In_Hf near the a-HfO2/a-In3GaZn2O8 interface, 5.6 Å deep in the a-HfO2 layer measured from interface 2, bonded to 6 O; TASK (remark: one site in one model; a metastable level in HSE06; the same calculation in HSE06 missed its lab check); transition level above valence band of amorphous In3GaZn2O8 (0/-1) 0.15 eV
Mg_In with added H near the a-Al2O3/a-In3GaZn2O8 interface, 2.4 Å deep in a-In3GaZn2O8, measured from interface 1; HSE06 hybrid DFT (remark: one site in one model; a metastable level; the glass itself may hold the carrier; involves a charge at which the stack's own anions bond to each other; this method missed its lab check); transition level above valence band of amorphous In3GaZn2O8 (+2/+1) 1.85 eV